SiI$_3$OCH(CH$_3$)$_2$ on the Si/Ti-terminated (0001) surface of Ti$_5$Si$_3$ by rev-vdW-DF2 (remark: the program warned about an electronic state; an adsorbate has partly split) => zero-point energy change on adsorption -0.01 eV, net Bader charge on the adsorbate -1.12 e, work function change on adsorption (one adsorbate per 1.44 nm²) 0.05 eV, highest harmonic wavenumber of the adsorbate 3032 cm-1
Si/Ti-terminated C54-TiSi$_2$(131) (axes a < b < c) with adsorbed cyclo[CH$_2$CH$_2$CH$_2$CH$_2$CH$_2$CH$_2$] by rev-vdW-DF2 => zero-point energy change on adsorption 0.01 eV, net Bader charge on the adsorbate -0.06 e, work function change on adsorption (one adsorbate per 1.11 nm²) -0.48 eV, highest harmonic wavenumber of the adsorbate 2968 cm-1